Ag(In) in bixbyite indium sesquioxide [Ia-3] (on the In site with 6 O neighbours at a mean 2.19 Å, net spin 0 μB at charge 0 and 1 μB at charge -1) was studied in hybrid DFT (HSE06) (remark: such energies were too low in their lab check), where its E_opt (vertical), electron photoionization to the conduction band from charge -1 equals 1.65 eV.